At the r2SCAN level, RaIn2H6 (R3m) shows a mean electron mass of 0.55 electron masses. According to PBEsol, K6O2Te (P-31m) has an elastic constant C33 of 20.72 GPa, an elastic constant C44 of 8.19 GPa, a Poisson's ratio (Hill average) of 0.303, a longitudinal speed of sound in a polycrystal of 3.306 km/s, a transverse speed of sound in a polycrystal of 1.757 km/s and an elastic Debye temperature of 181.2 K. At the r2SCAN level, LiNa2BiCl6 (R3) shows a static permittivity of 14.0. At the MACE-MPA-0 (machine-learned potential) level, PrMn2SiGe (Cmcm) shows a shear modulus (Hill average) of 58.41 GPa, a Young's modulus (Hill average) of 143.1 GPa, a highest zone-centre vibration of the computed cell of 315.7 cm⁻¹, an energy of mixing from PrMn2Si2 and PrMn2Ge2 in the I4/mmm structure of 3.296 meV/atom, a Poisson's ratio (Hill average) of 0.225 and a longitudinal speed of sound in a polycrystal of 4.985 km/s.